Calculated properties

Crystal; Symmetry; Case; Theory; Remark; Result
W2C; P-31m; neutral W vacancy, 27-atom cell; PBEsol; -; density of states within about 0.4 eV of the Fermi level 0.473 states/eV per atom
rhombohedral PbZnS2; R3m, #160; (11-20) face, 7.8 Å thick film; r2SCAN; -; "mean distance to the nearest neighbour 2.400 Å; distance between the film's outermost nuclei 6.248 Å; shortest distance between two atoms 2.255 Å"
monoclinic zirconium(IV) sulfide (ZrS2); P21/c, #14; (010) face, 12.7 Å thick film; PBE; doubtful: it includes the strain energy of another functional's geometry; surface energy 0.92 J/m²
NaCl-type scandium monosulfide; -; (110) face, 7.3 Å thick film; r2SCAN; -; work function 3.05 eV